HSE06 on r²SCAN+rVV10 geometries gives layered hexagonal GaN doped with 33.3 cat% Lu, held flat (epitaxial constraint: wurtzite-phase (0001), biaxial strain -3%, single quasirandom configuration, Ga32Lu16N48) (remark: not checked against measurements) an anion-aligned VBM shift from the wurtzite film of 0.60 eV and a bottom of the conduction band relative to that in the wurtzite film after aligning at the anion sites of -0.53 eV.
HSE06 on r²SCAN+rVV10 geometries predicts that (Ca, Zr) co-doped layered hexagonal GaN with 8.33% Ca and 8.33% Zr on the cation sites, layers held flat (epitaxial constraint: wurtzite-phase (0001), biaxial strain 0%, single quasirandom configuration, Ga40Ca4Zr4N48) (remark: not checked against measurements) has an anion-aligned VBM shift from the wurtzite film of 0.40 eV and a bottom of the conduction band relative to that in the wurtzite film after aligning at the anion sites of 0.19 eV.
HSE06 on r²SCAN+rVV10 geometries gives layered hexagonal (held flat) AlN with O on 6.25% of anion sites and compensating vacancies on 2.08% of cation sites (clamped to the wurtzite phase's (0001) plane at -1% biaxial strain, Al47N45O3 cell) (remark: not checked against measurements) an anion-aligned VBM shift from the wurtzite film of 0.54 eV and a bottom of the conduction band relative to that in the wurtzite film after aligning at the anion sites of 0.82 eV.